DFT results

adsorbed CH₂CH₂OH on Rh(111) with preadsorbed F at 9.9 atoms/nm², 1.01 nm² surface supercell by rev-vdW-DF2 → net Bader charge of the adsorbate 0.26 e, adsorption-induced work function change -0.91 eV, highest adsorbate normal-mode frequency (harmonic approximation) 3031 cm-1
a-InGaZnO (In:Ga:Zn = 3:1:2), Ga atom (bonded to 4 O; 3.66 Å from the defect) at an O vacancy holding two H (charge +2; as one H on metal and a hydroxyl; the missing O was bonded to 1 In and 2 Zn; nearest metals Zn at 1.9 Å, Zn at 2.0 Å, In at 2.1 Å, In at 3.3 Å and Ga at 3.4 Å) by DFT-r2SCAN (remark: not checked against measurements; a learned potential made the glass; without the cell's charged background, about 0.2 eV higher per unit of positive charge; with the core hole its sign may differ) → initial-state Ga 1s core-level binding energy shift relative to the Ga average in the defect-free film 0.43 eV, initial-state Ga 1s core-level shift (CLS) from the same atom's binding energy in the pristine structure 0.02 eV
(0001) face of bare rhenium, ordered monolayer of the amine C6H7N (R-NH2 → RNH2*, R = phenyl), 4.36 molecules/nm², 2 per cell by BEEF-vdW on rev-vdW-DF2 geometries (remark: not checked against measurements) → substrate workfunction (WF) before SAM deposition 5.23 eV
polar orthorhombic (Pca21) Hf0.5Zr0.5O2 with Y on 12.5% of the cation sites and compensating vacancies on 3.12% of the O sites, (001) film at -2% biaxial strain, one quasi-random Hf14Zr14Y4O62 cell, uniform polarization reversal with oxygen crossing the cation planes, through Pbcm by DFT-r2SCAN (remark: the same calculation in r2SCAN+rVV10 missed its lab check; real films switch at far lower fields) → Ec (intrinsic, max. path slope, forward) 23.5 MV/cm, intrinsic coercive field from the maximum slope of the switching path, backward 30.5 MV/cm
Zn atom occupying an Zr site in amorphous Ni₅₀Zr₅₀, unweighted average over sites by DFT-r2SCAN (remark: not checked against measurements; a learned potential made the glass; only 1 site gave a value; sites were chosen for an easy hop of the host's atom) → E_bind to an adjacent Zr vacancy (> 0 for attraction) -0.15 eV, jump barrier into an adjacent zirconium vacancy 0.26 eV
inward transport of phosphorus atoms at the (101̄0)-oriented ruthenium surface, 1.4 P atoms/nm², from the most stable surface site to the most stable site 2.15–4.3 Å below the surface by BEEF-vdW + harmonic transition-state theory on rescaled rev-vdW-DF2 geometries and vibrations (remark: not checked against measurements; the saddle leads to a state with a displaced host atom) → common logarithm of the first-order rate constant (s⁻¹) at 200 °C -42.5, common logarithm of the first-order rate constant (s⁻¹) at 300 °C -32.9, common logarithm of the first-order rate constant (s⁻¹) at 400 °C -26.1
O-doped InAlP₂ (P4̅m2), 6.25% O_P, 1.4×10²¹ cm⁻³, long-range-ordered alloy, regularly spaced neutral dopants, constrained to the pristine r2SCAN cell, no SO coupling by TASK on r2SCAN geometries (remark: not checked against measurements) → calculated lowest minority-spin in-gap impurity band centre, E − E_VBM 1.79 eV, calculated lowest minority-spin in-gap impurity band, lower edge relative to the valence band maximum 1.47 eV, calculated upper band edge of the lowest minority-channel dopant band within the bandgap, referenced to the VBM 1.88 eV, electron filling of the lowest-energy minority-spin impurity band in the bandgap 0.0 %, fraction on O of the lowest minority-spin impurity band in the gap 8 %, lowest minority-spin in-gap IB weight on O's neighbors 46 %
substitutional Zr at the Pt site 1.0 Å below the Si-terminated PtSi(011) surface, b < a < c setting by RPBE on rescaled rev-vdW-DF2 geometries (remark: the same calculation in rev-vdW-DF2 missed its lab check on pure metals) → substitution energy of Zr for Pt relative to bulk Zr and bulk Pt 0.56 eV, energy change on moving the impurity to this site from an equivalent site 4.0 Å below the surface -0.08 eV
polar orthorhombic (Pca21) HfO2 with Y on 6.25% of the cation sites, Gd on 6.25% of the cation sites and compensating vacancies on 3.12% of the O sites, stress-free, one quasi-random Hf28Y2Gd2O62 cell, lowest unconstrained path found for polarization reversal in 32 formula units by r2SCAN+rVV10 (remark: 4f levels left out) → VTS per cation 33.90 Å3, calculated energy band gap (at the transition state) 4.48 eV
pre-reaction complex of the gas-phase ligand exchange RhCl₃ + SiH(CH₃)₃ → RhHCl₂ + SiCl(CH₃)₃, total electron spin 0 by ωB97X-D3(BJ) → Σq_Hirshfeld (atoms of reactant 1) -0.40 e
wurtzite gallium nitride, Ca incorporated on the Ga sublattice next to Al incorporated on the Ga sublattice (CaGa–AlGa), charge 0, spin 1/2, about C1 symmetry, nucleus: Ga with 4 N at 1.93 to 1.96 Å, 1.96 Å from the atom with the most spin by PBEsol on HSE06 geometries (remark: the isotropic part lacks core polarization) → ⁶⁹Ga isotropic hyperfine coupling -55.1 MHz, dipolar hyperfine coupling T(⁶⁹Ga) (A∥ = A_iso + 2T) 2.34 MHz
6-atom Pd cluster on TiN(111) capped by 1 ML O occupying the N sites of the following layer, most stable cluster geometry obtained, surface reaction not included by r2SCAN+rVV10 (remark: this method missed its lab check; this method wrongly makes the bulk metal magnetic; an idealized termination) → energy per atom above the bulk-metal reference 1.74 eV
a-InGaZnO (In:Ga:Zn = 1:3:2), O atom (bonded to 1 In, 1 Ga and 1 Zn; 3.41 Å from the defect) at an O vacancy holding two H (charge +2; as one H on metal and a hydroxyl; the missing O was bonded to 2 Ga and 2 Zn; nearest metals Zn at 1.5 Å, Ga at 1.9 Å, Zn at 2.2 Å, Ga at 2.3 Å and Ga at 3.3 Å) by DFT-r2SCAN (remark: such values missed their lab check; a learned potential made the glass) → nuclear quadrupole coupling constant C_Q of ¹⁷O 6.66 MHz, asymmetry parameter η of the electric field gradient tensor 0.36
reaction HCl* + O* → OH* + Cl* on Si/Ti-terminated C54-TiSi2(131) (axes a < b < c) by rev-vdW-DF2 (remark: a reactant or product has no intact minimum) → d(Cl–H) at the transition state for the bond being cleaved 1.48 Å, H-O bond length in the transition state (forming bond) 1.29 Å, TS imaginary mode frequency with a frozen slab (absolute value) 363 cm-1, Bader charge on the adsorbate in the transition state (net) -1.51 e
bare RuAl(110), ordered monolayer of the carboxylic acid C9H18O2 (R-COOH → RCOO* + ½ H2, R = octyl) by optB88-vdW on rev-vdW-DF2 geometries (remark: not checked against measurements; r2SCAN+rVV10's magnetism here may be an artefact; a small difference, which magnifies errors) → incremental reaction energy per added molecule (3.19 → 3.99 nm⁻², negative if exothermic) -2.9 eV, incremental reaction energy per added molecule (3.99 → 5.32 nm⁻², negative if exothermic) -2.4 eV
a-InZnO (In:Zn = 1:5), In atom (bonded to 5 O; 2.62 Å from the defect) at interstitial H (charge -1; as a hydroxyl; nearest metals Zn at 2.3 Å, Zn at 2.3 Å, Zn at 2.6 Å, In at 2.6 Å and In at 2.6 Å) by DFT-r2SCAN (remark: such values missed their lab check, which had only other elements; a learned potential made the glass; metals trap two of the electrons, and in HSE06 such forms are almost never as stable as charge +1) → QCC C_Q for In-115 299 MHz, asymmetry parameter η of the electric field gradient tensor 0.77
bare InP(110), reaction Mg(C5H5)2(g) → MgC5H5* + C5H5* (dissociative adsorption; MgC5H5 goes to the In atom and C5H5 to the P atom) at two top atoms that face each other across a trough (bare In and bare P), surface cell area 1.47 nm² by transition-state theory on HSE06-D3(BJ)//r2SCAN+rVV10 (remark: r2SCAN+rVV10 missed its lab check on barriers; a lower path may exist) → log₁₀ of the first-order rate constant for crossing the barrier from an intermediate, in s⁻¹, at 400 °C 1.8, log₁₀ of the first-order rate constant for crossing the barrier from an intermediate, in s⁻¹, at 550 °C 3.6, log₁₀ of the first-order rate constant for crossing the barrier from an intermediate, in s⁻¹, at 700 °C 4.9
reaction MoH2Cp2* → MoHCp2* + H* on Mo(321) precovered with 1.8 (Cp) per nm², 1.67 nm² surface supercell by optB88-vdW//rev-vdW-DF2 (remark: the same calculation in rev-vdW-DF2 missed its lab check on clean surfaces' barriers) → transition-state destabilisation relative to the clean surface, both energies referenced to the gas (positive = less stable) 1.06 eV
vacuum-separated HfO₂ (101) slab containing 6 cation planes and constructed from the tetragonal structure (space group P42/nmc), hkl with respect to a = 3.6 Å, b = 3.6 Å, c = 5.2 Å, both faces with 2 adsorbed H₂O, 2 La on Hf sites and 1 O vacancy per 45 Å² supercell, dopants at the film centre by r2SCAN+rVV10 (remark: not checked against measurements; the doped film is only metastable; sensitive to the arrangement of H; its sign can depend on which middle layer the dopants took) → change in the vacuum-level step ΔE_vac due to doping (high-E_vac minus low-E_vac surface, labeled before doping) -0.64 eV
C-type yttria, Bi incorporated on the Y sublattice (BiY), Y site type: 6 × O at mean 2.28 Å, spin polarization 1 μB at q = -1 and 0 μB at q = -2, metastable minimum used for q = -1 by DFT-r2SCAN (remark: one charge is never the lowest (negative U)) → generalized coordinate change ΔQ, charge states -1/-2 4.18 amu^½ Å, maximum atomic displacement between charge states -1 and -2 0.26 Å
fluorinated monoclinic ZrO₂(001) surface with 7.5 bridging fluorine atoms per square nanometre, recoil ejection of O from the surface, PKA: O with 3 O–Zr bonds to the surface, depth from topmost atom: 1.75 Å, E_PKA = 12.27 eV, direction: outward normal, cell: 1.07 nm², temperature: 0 K, one trajectory by r2SCAN molecular dynamics → restoring force F acting on the recoiling O atom at 43.21 fs 1.68 eV/Å, restoring force F acting on the recoiling O atom at 55.35 fs 0.98 eV/Å, restoring force F acting on the recoiling O atom at 67.43 fs 0.61 eV/Å, restoring force F acting on the recoiling O atom at 84.11 fs 0.34 eV/Å
the reaction IrCl(CO)3* → Ir(CO)3* + Cl* on Ir(111) precovered with 7.8 Si per nm², 1.03 nm² cell by harmonic transition-state theory on rev-vdW-DF2 (remark: this method missed its lab check on clean surfaces' barriers; the surface itself rearranges; may be too fast, as any rise to the separated fragments isn't counted) → reactive sticking coefficient at 300 °C (log10) 0.0
a-InGaZnO (In:Ga:Zn = 1:2:1), O atom (bonded to 2 In, 1 Ga and 1 Zn; to 2 In and 1 Ga without the defect; 2.66 Å from the defect) at interstitial H (charge -1; as H on metal; nearest metals Zn at 1.7 Å, Ga at 1.9 Å, Zn at 2.4 Å, Ga at 2.5 Å and In at 3.4 Å) by HSE06 on r2SCAN geometries (remark: such values missed their lab check; a learned potential made the glass; usually not the lowest form at this charge) → nuclear quadrupole coupling constant C_Q of ¹⁷O 4.51 MHz
alpha-quartz silica (P3₂21, No. 154), H interstitial next to Zr incorporated on the Si sublattice (Hᵢ–Zr(Si)), spin magnetic moments of 1 and 0 μB in charge states 0 and -1, respectively, metastable in charge state 0 by DFT-HSE06 (remark: one charge is never the lowest (negative U); such energies were too low in their lab check) → vertical transition energy for radiative electron capture, initial charge state 0 0.74 eV, E_abs for electron photoemission to the conduction band from q = -1 (vertical) 5.98 eV, vertical emission energy for radiative hole capture at charge state -1 1.84 eV, vertical hole photoionization energy of the defect in charge state 0 7.08 eV
tetragonal Al₃Zr (zirconium trialuminide) (I4/mmm, No. 139), freestanding 0.83 nm thick membrane with (101) surface orientation, made, D0₂₃ structure, symmetric Al-terminated slab of 17 layers, cut 0.49 Å above the next Al atomic plane, T = 300 K, transport direction [11̄1̄] by DFT-r2SCAN (remark: not checked against measurements) → ballistic-limit G/W 3.50 G₀/nm, ballistic electrical conductance divided by cross-section area 0.327 ×10¹⁵ S/m², Sharvin conductance per unit area relative to the bulk value 1.05, (σ/τ)/(σ/τ)_bulk at equal constant τ 0.461
complex of one aluminum vacancy and 3 hydrogen atoms near the a-Al₂O₃/a-InGaZnO₄ interface, d_int = 1.8 Å (in a-Al₂O₃, from interface #1) by DFT-r2SCAN (remark: one site in one model; not checked against measurements) → Eb (positive = bound) vs. 3 isolated interstitial H atoms 5.2 Å into a-Al₂O₃, EF at the VBM of a-InGaZnO₄ 2.54 eV
hafnon (hafnium silicate), Hf vacancy next to Ti incorporated on the Hf sublattice (VHf–TiHf), charge -1, spin 1/2, about C1 symmetry, nucleus: Ti with 7 O at 1.81 to 2.15 Å, part of the defect, 4.0 Å from the atom with the most spin by DD-PBE0 on HSE06 geometries (remark: this charge is never the stable one) → net unpaired spin inside the atomic Voronoi polyhedron 0.000 electrons
wurtzite ZnO (P63mc), N on O's site next to S on O's site, charge +2, spin 1/2, about C1 symmetry by DD-PBE0 on HSE06 geometries → total spin population on the N atoms 0.42 electrons, total spin population on the O atoms 0.12 electrons, total spin population on the S atoms 0.34 electrons, total spin population on the Zn atoms 0.12 electrons
a-InGaO (In:Ga = 1:2), O atom (neighbours Ga at 1.88 Å (which has 5 O), In at 2.16 Å (5 O), In at 2.20 Å (5 O), Ga at 2.20 Å (5 O); 1.39 Å from the defect) at an O vacancy (charge 0; the missing O was bonded to 2 In and 2 Ga; nearest metals In at 1.8 Å, Ga at 2.1 Å, Ga at 2.1 Å, In at 2.6 Å and Ga at 3.3 Å) by LAK with a full core hole on r2SCAN geometries (remark: such values missed their lab check; a learned potential made the glass) → oxygen K-edge absorption threshold shift ΔE relative to the same atom in the absence of the defect 0.55 eV, centre-of-gravity shift of the O K-edge absorption spectrum with respect to the same atom in the defect-free cell -0.37 eV
W diffusion along the coincidence interface of Ir(111) with Si-terminated 3C-SiC(111), periodic interface cell with 4:3 surface cells, 30° between the lattices, SiC strain 1.9% × 1.9% by RPBE (remark: the same calculation in r2SCAN missed its lab check; an idealized interface) → migration energy of the W–vacancy pair on Ir sites along [1̄01] 2.93 eV, migration energy of the W–vacancy pair on Ir sites along [12̄1] 2.93 eV
the reaction TaCp2(NH)* → TaCp(NH)* + (Cp)* on N-terminated ε-TaN(10-11) by harmonic transition-state theory on rev-vdW-DF2 (remark: this method missed its lab check on barriers; the barrier may be far too high, as the path may not begin at the reactant's lowest pose; an earlier saddle may be higher) → log10(k1/s⁻¹), forward step, T = 200 °C 6.3, log10(k1/s⁻¹), forward step, T = 300 °C 7.8, log10(k1/s⁻¹), forward step, T = 400 °C 8.8, log₁₀(k_−1/s⁻¹), reverse step, per site with θ = 1 for each reacting adsorbate, T = 300 °C 0.7
HfO₂ in the tetragonal P42/nmc structure with Lu replacing 6.25% of the cations, charge-balanced by vacancies on 1.56% of the O sites, epitaxial constraint: polar phase (111), biaxial strain -2%, orientation of lowest energy for this phase, 1 SQS, Hf₃₀Lu₂O₆₃ by r2SCAN+rVV10 (remark: the tetragonal cell is distorted, and is tetragonal only on average) → average Z*_Born(Lu) 3.92 e, average Z*_Born(Hf) 5.17 e, average Z*_Born(O) -2.58 e